First-principles data

Sc3FeC4 (Immm), (010) surface, 4.3 Å film; HSE; magnetization M 0.06 Bohr magnetons per atom
(10-10)-oriented Sc$_{2}$BiSe surface (R-3m, rhombohedral), 5.7 Å slab; r2SCAN+D3(BJ); workfunction 3.61 eV
Nb$_{4}$Rh$_{5}$As$_{5}$ (I-4, tetragonal); GGA-PBEsol; calculated widest band gap in the vicinity of the Fermi level 0.760 eV; calculated HOMO-LUMO gap 0.760 eV
Zr$_{3}$AlN (Cmcm, orthorhombic); PET-OMat-S (machine-learned potential); average volume per atom 17.5 Å³/atom
ZrF$_{4}$ (I4$_{1}$/amd, tetragonal), substitutional tantalum impurity at the zirconium site, site fraction 1/8; r²SCAN; net spin magnetic moment per cell 1 μB; largest on-site spin moment 0.564 μB
BaPdCu$_{5}$P$_{2}$ (P4/mmm, tetragonal), substitutional selenium impurity at the phosphorus site, site fraction 1/8; GGA-PBEsol; substitutional energy -0.20 eV
TiRhAs (F-43m, cubic); LDA; speed of sound (longitudinal, polycrystalline) 5.864 km s⁻¹; transverse acoustic velocity v$_{T}$ in polycrystalline form 2.827 km s⁻¹; Debye temperature derived from elastic moduli 374.2 K
Ba$_{3}$Ti$_{2}$PbO$_{9}$ (Amm2, orthorhombic), neutral missing titanium atom, 30-site supercell; r²SCAN; net spin magnetic moment per cell 4 μB; largest on-site spin moment 1.054 μB
CaNi4Si2 (P42/mnm), (001) surface, 7.2 Å film; GGA-PBEsol; average DOS within approximately ±0.2 eV of the Fermi level 0.613 states/eV per atom
Ba$_{5}$Co$_{5}$O$_{14}$ (P-3m1, trigonal), substitutional fluorine impurity at the oxygen site (site 1 of 3), site fraction 1/14; GGA-PBEsol; substitutional energy -1.76 eV
Ca$_{2}$LaIn$_{9}$ (P4/mmm, tetragonal), substitutional cadmium impurity at the indium site (site 4 of 4), site fraction 1/18; vdW-DF-C09; average DOS within approximately ±0.4 eV of the Fermi level 0.500 states/eV per atom
(001)-oriented Mg$_{4}$LaIr$_{2}$ surface (P4$_{2}$/mnm, tetragonal), 10.0 Å slab; HSE; average DOS within approximately ±0.2 eV of the Fermi level 0.316 states/eV per atom
BaMg2AuZn (I4mm), neutral Mg vacancy, 25-atom cell; GGA-PBEsol; average DOS within approximately ±0.4 eV of the Fermi level 0.629 states/eV per atom
BeHg3Te4 (I-42m), (100) surface, 9.4 Å film; GGA-PBEsol; electron affinity χ 4.73 eV
(100)-oriented NbNiAs surface (Pnma, orthorhombic), 9.4 Å slab; r²SCAN; workfunction 4.93 eV
CdSnGe$_{2}$O$_{7}$ (Imma, orthorhombic), neutral missing oxygen atom (site 1 of 4), 44-atom supercell, referenced to the pure elements; HSE; defect formation energy 3.59 eV
RuGeSi (P4/nmm, tetragonal); WC; average DOS within approximately ±0.2 eV of the Fermi level 0.282 states/eV per atom
Rb$_{2}$LaBiSe$_{4}$ (P2/m, monoclinic); HSE; calculated widest band gap in the vicinity of the Fermi level 2.369 eV; calculated HOMO-LUMO gap 2.369 eV
NbW4Mo (Cmm2), (010) surface, 13.4 Å film; HISS (remark: doubtful: it includes the strain energy of another functional's geometry); γ$_{surf}$ 3.72 J/m^2
V$_{6}$WGe (Pm-3, cubic), substitutional zirconium impurity at the tungsten site, site fraction 1/4; PET-OMat-S (machine-learned potential); substitutional energy 1.27 eV
Cu2ZnGeTe4 (I-4), Ni substituting for Zn, 1 in 4; r²SCAN (remark: doubtful: the moment doesn't fit the electron count, so bands are partly filled on this k-mesh); net spin magnetic moment per cell 1.178 μB; largest on-site spin moment 0.647 μB
HfZrMoN$_{3}$ (P6$_{3}$mc, hexagonal), substitutional tin impurity at the molybdenum site, site fraction 1/8; r2SCAN+SOC (remark: doubtful: it includes the strain energy of another functional's geometry); substitutional energy 2.91 eV
(10-11)-oriented Ta$_{12}$Cr surface (R-3m, rhombohedral), 4.6 Å slab; HSE12; average DOS within approximately ±0.2 eV of the Fermi level 0.655 states/eV per atom
CoGaGe (P4/nmm, tetragonal); r²SCAN; formation enthalpy -0.15 eV/atom
TiNb4C4 (I4/m), (001) surface, 6.7 Å film; LDA (remark: doubtful); average DOS within approximately ±0.2 eV of the Fermi level 0.383 states/eV per atom
Li$_{2}$MgGeTe$_{4}$ (I-4, tetragonal), substitutional antimony impurity at the tellurium site, site fraction 1/16; r²SCAN; net spin magnetic moment per cell 1 μB; largest on-site spin moment 0.334 μB
TiAl3-type VPt$_{3}$, substitutional arsenic impurity at the platinum site (site 2 of 2), site fraction 1/24; HSE12s; average DOS within approximately ±0.4 eV of the Fermi level 0.492 states/eV per atom; near-E$_{F}$ spin polarization 15.63 %; largest on-site spin moment 1.976 μB
(100)-oriented ScIn$_{4}$N$_{5}$ surface (I4/m, tetragonal), 10.9 Å slab; r²SCAN; γ$_{surf}$ 1.32 J/m^2
Fe$_{5}$Si$_{3}$ (P6$_{3}$/mcm, hexagonal), substitutional aluminum impurity at the iron site (15-fold site), site fraction 1/20; LDA (remark: doubtful: it includes the strain energy of another functional's geometry); substitutional energy -0.21 eV
La$_{2}$YLuO$_{6}$ (R3, rhombohedral), neutral yttrium-on-lanthanum antisite defect (site 1 of 2), 30-site supercell; RS-DDH; calculated widest band gap in the vicinity of the Fermi level 6.091 eV; calculated HOMO-LUMO gap 6.091 eV
WReSSe3 (Pmn21), sheet, 1 layer; LDA (remark: doubtful: it includes the strain energy of another functional's geometry); formation enthalpy -0.40 eV/atom
(100)-oriented Rb$_{2}$VCl$_{3}$F surface (Immm, orthorhombic), 4.2 Å slab; r²SCAN (remark: not the ground state); VBM depth below vacuum 3.32 eV